First-principles data

crystal  space group  case  theory  result  lab value
Pd17CdTe12  Amm2, No. 38  -  r2SCAN+SOC  density of states within about 0.4 eV of the Fermi level 0.502 states/eV per atom  -
ZrO2  P42/nmc  Gd substituting for Zr, 1 in 8  r²SCAN  theoretical widest gap near the Fermi level 4.408 eV; theoretical gap between filled and empty levels 0.000 eV  undoped ZrO2 (tetragonal, P42/nmc): band gap = 5.8 eV
Zn4Au2Zr3  -  slab model of the (001) surface, ~14 Å thick ({10-11} of the parent hexagonal lattice)  HSE  density of states within about 0.2 eV of the Fermi level 0.476 states/eV per atom  -
KGeF3  P21/m, No. 11  (100) slab, film thickness 13.5 Å  r2SCAN+SOC  electron affinity 1.2 eV  -